With r2SCAN+rVV10, we obtain for BeGeN2 [Pna21] a work of adhesion to Ag(111) by r2SCAN+rVV10 of 1.49 J/m², an energy of the interface with Ag(111) by r2SCAN+rVV10 of 1.63 J/m² and a wetting ratio with Ag(111) by r2SCAN+rVV10 of 0.64.

Calculations on orthorhombic BeSiN₂ [Pna2₁] (partner: Ag(111)) with r2SCAN+rVV10 yield a work of adhesion to Ag(111) by r2SCAN+rVV10 of 1.53 J/m².